Crystal	Symmetry	Method	Result
trigonal Cs₃Sb₂Br₆Cl₃	P-3m1, No. 164	r2SCAN+rVV10 shifted to the HSE06 gap	long-wavelength limit of the optical refractive index n∞ 2.11; ε∞ 4.46; real refractive index (589 nm) 2.30; zero-frequency electronic birefringence Δn(0) 0.020; 589 nm birefringence 0.022; absorption threshold for vertical transitions at α = 1 μm⁻¹ 2.60 eV
tetragonal Ba₂CoSi₂O₇	P-42₁m, No. 113	r2SCAN+U shifted to the HSE06 gap	long-wavelength limit of the optical refractive index n∞ 1.71; ε∞ 2.92; real refractive index (589 nm) 1.73; zero-frequency electronic birefringence Δn(0) 0.004; 589 nm birefringence 0.003; Abbe value 53
Rb2Mg3HgF12	R-3m	r2SCAN shifted to the HSE06 gap	long-wavelength limit of the optical refractive index n∞ 1.79; ε∞ 3.22; real refractive index (589 nm) 2.37; zero-frequency electronic birefringence Δn(0) 0.051; 589 nm birefringence 0.199; absorption threshold for vertical transitions at α = 1 μm⁻¹ 1.69 eV
CsGdCl4	P-1	r2SCAN+rVV10 shifted to the HSE06 gap	long-wavelength limit of the optical refractive index n∞ 1.71; ε∞ 2.91; real refractive index (589 nm) 1.73; zero-frequency electronic birefringence Δn(0) 0.030; 589 nm birefringence 0.031; Abbe value 52